DFT results

α-cristobalite SiO2(101) with 4.9 single silanols per nm², C atom (in a molecule with no bond to the surface; bonded to 2 H and 2 C; one of 2 alike) of intact adsorbed BuNH2, coverage 0.61 per nm² by PBEsol ΔSCF on r²SCAN+rVV10 geometries (remark: its lab check passed, but had no case like this) => C 1s core-level binding energy (CLBE, from the surface's pre-adsorption vacuum level, aligned to one measured peak) 290.24 eV